Calculated properties

With DFT (r2SCAN), we obtain for CsNaSe (No. 129) (on the lattice of RbNaSe) a mean NN distance of 3.106 angstrom and a mean distance d_avg of the 9 nearest atoms from the Cs site of 3.654 angstrom.
With DFT (PBEsol), we obtain for RbNaLi₂Se₂ (No. 99) (on the lattice of RbNaLi2S2) a mean NN distance of 2.709 angstrom and a mean distance d_avg of the 4 nearest atoms from the Se site of 2.534 angstrom.
With DFT (r2SCAN), we obtain for In₂Ga₃P₄Sb (No. 160) (+1.6% biaxial strain in the (0001) plane, other dimensions held) a mean NN distance of 2.464 angstrom, a shortest In–X distance (X in the first shell) of 2.552 angstrom and a maximum distance from In to its first-shell neighbors of 2.576 angstrom.
With DFT (r2SCAN), we obtain for Hg₆S₅Se (No. 157) (on the lattice of Cd6S5Se) a mean NN distance of 2.553 angstrom and a mean distance d_avg of the 4 nearest atoms from the Hg site of 2.565 angstrom.
With DFT (r2SCAN), we obtain for YAgCuIn (F-43m) (on the lattice of ScAgCuIn) a mean NN distance of 2.843 angstrom and a mean distance d_avg of the 8 nearest atoms from the Y site of 2.843 angstrom.
Calculations on InGa₂AlP₄ (No. 160) (on the lattice of InGa2AlAs4) with DFT (r2SCAN) yield a mean NN distance of 2.467 angstrom and a mean distance d_avg of the 4 nearest atoms from the P site of 2.506 angstrom.
With DFT (r2SCAN), we obtain for SrGaB₂O₆ (No. 148) (+1% biaxial strain in the (0001) plane, other dimensions held) a mean NN distance of 1.552 angstrom, a shortest Ga–X distance (X in the first shell) of 1.985 angstrom and a maximum distance from Ga to its first-shell neighbors of 1.985 angstrom.
With HSE06+D3, we obtain for orthorhombic silicon disulfide (No. 72) (+3% uniaxial strain along [100], other dimensions held) a mean NN distance of 2.126 angstrom, a shortest Si–X distance (X in the first shell) of 2.126 angstrom and a maximum distance from Si to its first-shell neighbors of 2.126 angstrom.
Calculations on MgCd₂S₃ (No. 119) (+1.5% uniaxial strain along [001], other dimensions held) with DFT (r2SCAN) yield a mean NN distance of 2.511 angstrom, a shortest S–X distance (X in the first shell) of 2.466 angstrom and a maximum distance from S to its first-shell neighbors of 2.559 angstrom.
Calculations on NbWAlCu (No. 25) (on the lattice of NbWIrCu) with DFT (r2SCAN) yield a mean NN distance of 2.675 angstrom and a mean distance d_avg of the 12 nearest atoms from the Al site of 2.753 angstrom.
With DFT (r2SCAN), we obtain for LiNi2P2 (I4/mmm) (+4.5% biaxial strain in the (001) plane, other dimensions held) a mean NN distance of 2.401 angstrom, a shortest P–X distance (X in the first shell) of 2.239 angstrom and a maximum distance from P to its first-shell neighbors of 2.273 angstrom.
With hybrid DFT (HSE06), we obtain for MgCd2Hg2Se5 (I-4m2) (-3.6% uniaxial strain along [110], other dimensions held) a mean NN distance of 2.609 angstrom, a shortest Se–X distance (X in the first shell) of 2.554 angstrom and a maximum distance from Se to its first-shell neighbors of 2.641 angstrom.